Calculated properties

Ga2Sb2Se3Te3 in P2/m / r2SCAN+D3(BJ) / cell parameter a 7.019 Å / b 3.986 Å / cell length c 9.937 Å / mass density 6.112 g/cc / average nearest-neighbour interatomic distance 2.696 Å / ∠(a, c) of the conventional cell 101.5 deg
AlCu₃Ni₃Ru in R3m / PBEsol / formation enthalpy 0.0 eV per atom
FeSbO₄ in I4₁/a, at 6 GPa / r²SCAN / average volume per atom 10 A^3/atom
InSiO₃ in P3̄1m / r²SCAN / average volume per atom 14 A^3/atom
Sr2CoAuIn4 in Amm2 / MACE-MPA-0 (machine-learned potential) / average volume per atom 25 A^3/atom
Ni2Si in Fm-3m / LDA / average DOS within approximately ±0.2 eV of the Fermi level 0.691 states/eV per atom / mean Fermi velocity ⟨vF⟩ 4.465 10⁵ m/s
Pd2In3 in P-3m1 / r²SCAN / cell parameter a 4.560 Å / cell length c 5.569 Å / mass density 9.227 g/cc / average nearest-neighbour interatomic distance 2.759 Å [measured: a = 4.52, c = 5.49 Å (D5_13)]
Ni₂ZnBr₆ in P3̄1m, on the lattice of CdNi2Br6 / rVV10 / C44 4.74 GPa / maximum spin magnetic moment on a single atom 1.416 μ_B / isotropic Poisson ratio (VRH) 0.266